PBEsol predicts that Mn2 Se1 Te1 [P3m1] (remark: not the ground state; without LO-TO splitting) has a top zone-centre optical mode of 218 cm^-1.

HSE06 gives Pb3 S1 Se1 Sn1 Te2 [Cm] an atomic volume of 31 Å³ per atom.

r2SCAN predicts that InAl5As3Sb3 [P3m1] has a bulk modulus of 61 GPa.

HSE06 gives Cd2 Pb3 V1 Zn1 [C2/m] (on the lattice of VZnCd2Ga3) a DOS near EF (about ±0.2 eV) of 0.371 states/eV per atom, an electron spin polarization in an energy window around EF of 29.44 % and a maximum atom-resolved spin moment of 2.301 μ_B.